Simulation summary

* ordered NbGa0.5Al1.5 (R-3m, #166), on the lattice of Hf2GaAl3: r2SCAN min. optical phonon freq. at Γ (imag. as negative) 78.83 cm⁻¹
* cinnabar-phase CdTe, +0.5% uniaxial strain along [1-100]: Stillinger-Weber (force field) min. optical phonon freq. at Γ (imag. as negative) 15.74 cm⁻¹
* Ta4TiN5 (P-6m2): HSE06 computed band gap 0.00 eV
* Ni4Au (R-3m), at 4 GPa: HSEsol (remark: doubtful: the cell isn't fully relaxed) computed band gap 0.00 eV
* SrGe2Br6 (C2/m, #12): r2SCAN+rVV10 electron effective mass m* 0.62 m0
* BaAg2SeTe (P3m1, #156): r2SCAN volume per atom 29.1 Å^3/atom
* ordered Sn0.25Ge0.625Si0.125 (P3m1, #156), +3% uniaxial strain along [0001]: GFN1-xTB (tight binding) min. optical phonon freq. at Γ (imag. as negative) 31.75 cm⁻¹
* AuCu (Pm-3m, #221): LDA N(E) within ~0.2 eV of EF 0.283 states/eV per atom, mean Fermi velocity ⟨vF⟩ 12.61 10⁵ m/s
* InBPSb (R3m, #160): MACE-MPA-0 (machine-learned potential) K0 34 GPa
* LaOsGe3 (I4mm): r2SCAN room-temperature resistivity 33.0 μΩ cm
* Sr3TiAl2O9 (P-3m1, #164), -0.5% biaxial strain in the (0001) plane: PBEsol (remark: without LO-TO splitting) ω_max(Γ) 761 cm⁻¹
* SrCaY2Au4Zn4 (C2/m, #12), -1.2% biaxial strain in the (001) plane: PBEsol total energy per atom referenced to zero strain 1.871 meV per atom, average in-plane stress (tensile positive) -1.190 GPa
* YScInGaN4 (Pm, #6): PET-MAD-S 1.6 (machine-learned potential) formation energy per atom -0.98 eV atom⁻¹
* InCoCu2Sn8 (I4/mmm): PBEsol formation energy per atom 0.03 eV atom⁻¹
* Hg4C4PN7 (P1, #1): rVV10 (remark: doubtful: the cell and its end members may not have kept one structure) mixing energy relative to HgCN2 and HgCP2 in the P21/c structure -41.26 meV per atom
* PrPdSn (P-62m, #189): MS1 (remark: doubtful: it includes the strain energy of another functional's geometry) formation energy per atom -1.09 eV atom⁻¹